Simulation summary

r2SCAN run on O vacancy decorated with 2 F atoms near the amorphous HfO2/amorphous InGaZn4O7 interface, 1.8 Å deep in a-InGaZn4O7, measured from interface 1 (remark: one site in one model; not checked against measurements) finished: Eb relative to 2 free F atoms (positive if bound), at fixed charge q = 0 = 9.52 eV
r2SCAN run on O vacancy decorated with 2 F atoms near the amorphous SiO2/amorphous InGaZnO4 interface, 2.2 Å deep in a-InGaZnO4, measured from interface 2 (remark: one site in one model; the defect moves or rebonds away from this site; an unsure charge correction; a lower structure may be missing; not checked against measurements) finished: binding energy of 2 F relative to free atoms (positive = bound), with the Fermi level at the valence band maximum of amorphous InGaZnO4 = 6.23 eV, total binding energy with respect to 2 isolated F atoms (positive = stable), Fermi level at the middle of the a-InGaZnO4 band gap = 7.74 eV, energy released on binding 2 free F atoms, for EF = E_CBM of amorphous InGaZnO4 = 9.25 eV
HISS run on O vacancy decorated with 2 F atoms near the amorphous Al2O3/amorphous InGaZn4O7 interface, 0.2 Å deep in a-Al2O3, measured from interface 1 (remark: one site in one model; not checked against measurements) finished: Eb relative to 2 free F atoms (positive if bound), at fixed charge q = 0 = 10.13 eV, energy released on binding 2 free F atoms, for EF = E_CBM of amorphous InGaZn4O7 = 10.13 eV
HISS run on an O vacancy with added 2 F near the interface of amorphous Al2O3 on amorphous InGaZnO4, 2.0 Å into the amorphous Al2O3 from interface 2 (remark: one site in one model; a lower structure may be missing; not checked against measurements) finished: binding energy of 2 F relative to free atoms (positive = bound), with the Fermi level at the valence band maximum of amorphous InGaZnO4 = 2.68 eV, total binding energy with respect to 2 isolated F atoms (positive = stable), Fermi level at the middle of the a-InGaZnO4 band gap = 6.23 eV, energy released on binding 2 free F atoms, for EF = E_CBM of amorphous InGaZnO4 = 9.78 eV
r2SCAN run on an O vacancy with added 2 F near the interface of amorphous Al2O3 on amorphous In3GaZn2O8, 2.6 Å into the amorphous In3GaZn2O8 from interface 1 (remark: one site in one model; the defect moves or rebonds away from this site; a lower structure may be missing; not checked against measurements) finished: binding energy of 2 F relative to free atoms (positive = bound), with the Fermi level at the valence band maximum of amorphous In3GaZn2O8 = 7.25 eV, total binding energy with respect to 2 isolated F atoms (positive = stable), Fermi level at the middle of the a-In3GaZn2O8 band gap = 8.43 eV, energy released on binding 2 free F atoms, for EF = E_CBM of amorphous In3GaZn2O8 = 9.61 eV
r2SCAN run on O vacancy decorated with 2 F atoms near the amorphous HfO2/amorphous In3GaZn2O8 interface, 0.5 Å deep in a-In3GaZn2O8, measured from interface 2 (remark: one site in one model; the defect moves or rebonds away from this site; a lower structure may be missing; not checked against measurements) finished: binding energy of 2 F relative to free atoms (positive = bound), with the Fermi level at the valence band maximum of amorphous In3GaZn2O8 = 6.10 eV, total binding energy with respect to 2 isolated F atoms (positive = stable), Fermi level at the middle of the a-In3GaZn2O8 band gap = 7.28 eV, energy released on binding 2 free F atoms, for EF = E_CBM of amorphous In3GaZn2O8 = 8.47 eV
HISS run on O vacancy decorated with 2 F atoms near the amorphous HfO2/amorphous In2O3 interface, 0.6 Å deep in a-In2O3, measured from interface 1 (remark: one site in one model; a lower structure may be missing; not checked against measurements) finished: Eb relative to 2 free F atoms (positive if bound), at fixed charge q = +2 = 6.37 eV, binding energy of 2 F relative to free atoms (positive = bound), with the Fermi level at the valence band maximum of amorphous In2O3 = 6.37 eV, total binding energy with respect to 2 isolated F atoms (positive = stable), Fermi level at the middle of the a-In2O3 band gap = 6.65 eV
r2SCAN run on a regular Si-Si bond with added 2 F near the interface of SiO2 on Si(001) (model 2), 1.9 Å into the Si from interface 1 (remark: one site in one model; not checked against measurements) finished: Eb relative to 2 free F atoms (positive if bound), at fixed charge q = +2 = 9.31 eV, Eb relative to 2 free F atoms (positive if bound), at fixed charge q = 0 = 9.94 eV, binding energy (positive if bound) relative to 2 free F atoms (Fermi level at the VBM of Si) = 9.94 eV, binding energy (positive if bound) relative to 2 free F atoms (Fermi level at mid-gap of Si) = 9.94 eV, binding energy (positive if bound) relative to 2 free F atoms (Fermi level at the CBM of Si) = 9.94 eV